DFT results

Task: estimate the r2SCAN+D3(BJ) result for Hf2ZrS5Se in P3m1 (-1.5% biaxial strain in the (0001) plane).
Answer: hole mass (harmonic mean over directions) 0.321 m_e, energy relative to the unstrained cell 5.915 meV/atom and mean in-plane stress, positive in tension -2.729 GPa

Task: estimate the MACE-MPA-0 (machine-learned potential) result for KMgHBr2 in Pmmm, orthorhombic (remark: without LO-TO splitting).
Answer: top optical phonon 1163 cm-1